Within rSCAN, the (101) face of BaPbCl4 in No. 123 (8.2 Å thick film) (remark: doubtful: it includes the strain energy of another functional's geometry) is found to have a surface energy of 0.2 J/m2.
CdAl2S3Se in No. 1 was studied in HSE06, where its calculated widest gap near the Fermi level equals 3.559 eV and its calculated gap between filled and empty levels equals 3.559 eV.
Within PBEsol, the (0001) face of MgCu2Zn4 in No. 166 (18.5 Å thick film) is found to have a work function of 3.9 eV.
Within r2SCAN, an ultrathin sheet of TiMoReS6 is found to have a density of states within about 0.4 eV of the Fermi level of 0.173 states/eV per atom.